Calculated properties

When a bilayer of GaSe-type GaInS2 (S-Ga-In-S from the bottom) on GaSe midway between AbbA BaaB and AbbA CbbC stacking (atomic planes listed from the bottom, A/B/C for anions, layers strained to share one in-plane unit cell) is calculated with HSE06-D3(BJ) on r2SCAN+rVV10 geometries (remark: not checked against measurements; sensitive to the layer spacing, which this method didn't relax), the ΔE w.r.t. AbbA BaaB stacking is 19.36 meV per unit cell.

When a bilayer of GaSe-type Ga2SSe (S-Ga-Ga-Se from the bottom) on GaSe-type Ga2SSe (Se-Ga-Ga-S from the bottom) with its upper layer shifted 5/12 of the cell's long diagonal from AbbA AccA stacking (sites lettered from the bottom, anions in capitals, AbbA BaaB is at 1/3) is calculated with r2SCAN+rVV10 (remark: not checked against measurements), the ΔE w.r.t. AbbA BaaB stacking is 8.33 meV per unit cell and the interlayer distance between facing atomic planes is 3.251 Å.